First-principles data

With rev-vdW-DF2, we obtain for the reaction IrO(chd)* → Ir(chd)* + O* on Ir(111) (chd: 1,3-cyclohexadiene) (remark: this method puts whole depositions too far uphill) a reaction energy for separately adsorbed reactants and products of -0.16 eV.

With LAK on r²SCAN geometries, we obtain for an O atom (bonded to 1 In, 1 Ga and 1 Zn; 3.52 Å from the defect) at interstitial H (charge -1; as a hydroxyl; nearest metals Ga at 2.5 Å, Zn at 2.7 Å, In at 2.7 Å, Zn at 3.1 Å and In at 3.2 Å) in a-In–Ga–Zn–O with cation ratio In:Ga:Zn = 4:1:1 (remark: such values missed their lab check; a learned potential made the glass; it may ionize in a larger cell; metals trap two of the electrons, and in HSE06 such forms are almost never as stable as charge +1) a nuclear quadrupole coupling constant C_Q of ¹⁷O of 3.76 MHz.

Calculations on BH<sub>3</sub> on a clean silicon (100) surface, p(2×2) reconstruction with asymmetric (buckled) dimers (coverage 0.85 per nm², intact) with rev-vdW-DF2//r²SCAN+rVV10 (remark: the same calculation in r2SCAN+rVV10 missed its lab check; partly dissociated, with a bond stretched by over 18%; counts from the monomer, though the vapour can be largely dimers) yield an adsorption energy, defined as E(adsorbate/surface) − E(surface) − E(free adsorbate) of -1.96 eV.

Calculations on the aqueous cleavage of the Si-Si bond of SiHF2-SiH3 (a cluster model of silicon) by OH⁻ (3 further explicit waters, etchant at 1 mol/L, associative path) with DLPNO-CCSD(T)/CBS//B3LYP-D4 plus ωB97M-V/SMD solvation (remark: this method missed its lab check) yield an effective activation Gibbs energy at 25 °C (maximum rise above the lowest preceding minimum, reactants included) of 48.7 kJ/mol and a log10 of the reaction rate per bond in 1/s from the Eyring equation at 25 °C with 1 M etchant of 4.3.